Simulation summary

| Formula | Symmetry | Case | Functional | Remark | Result |
|---|---|---|---|---|---|
| CaCu2O4 | I41/a | Gd atom occupying a Ca lattice site (Gd_Ca), chemical potentials set by the host's decomposition products | r²SCAN with HSE06 band edges | further charges may be stable | ΔEf(q = +1) with the Fermi energy at the VBM -1.87 eV |
| Cu2IrGa | P4/mmm | 193Ir Mössbauer spectrum | DFT-r2SCAN | - | Mössbauer quadrupole splitting of iridium -2.81 mm/s; zz component of the Ir electric-field-gradient tensor in its principal axis system -18.2 ×10²¹ V/m²; η of the EFG at Ir 0.00 |
| tetragonal barium tungstate | - | Ta atom occupying a W lattice site (Ta_W), defect formation energy minimized over growth conditions | r²SCAN with HSE06 band edges | further charges may be stable | ΔEf(q = 0) with the Fermi energy at the VBM 2.07 eV; ΔEf(q = -1) with the Fermi energy at the VBM 3.92 eV |
| SrPt4As6 | C2/c | - | HSE06 + spin-orbit coupling | - | undoped Seebeck coefficient along the second-best conducting direction at 900 K 29 μV/K |
| Ce3Ir2B2N3 | I4/mmm | 193Ir Mössbauer spectrum | DFT-r2SCAN | - | Mössbauer quadrupole splitting of iridium 8.04 mm/s; zz component of the Ir electric-field-gradient tensor in its principal axis system 52.2 ×10²¹ V/m²; η of the EFG at Ir 0.00 |
| Cu6CrO8 | Pm-3 | for T = 600 K | r²SCAN+U | - | κL 6.8 W m-1 K-1; kL (no isotope scattering) 6.9 W m-1 K-1; polycrystalline lattice thermal conductivity (100 nm grain size) 5.2 W m-1 K-1; lattice component of thermal diffusivity 1.9 mm²/s; CV/V 3.70 MJ/(m³ K); heat-capacity-weighted anharmonic linewidth (% of frequency) 5.7 |
| Bi2MgTe4 | R-3m | p-type conduction | HSE06 + spin-orbit coupling | - | maximum PF/τ at 600 K 36 ×10¹⁰ W/(m K² s); maximum PF/τ at 900 K 59 ×10¹⁰ W/(m K² s) |
| KAu(SeO4)2 | C2/m | - | DFT-r2SCAN | - | zz component of the Au electric-field-gradient tensor in its principal axis system -5.31 ×10²¹ V/m²; η of the EFG at Au 0.42 |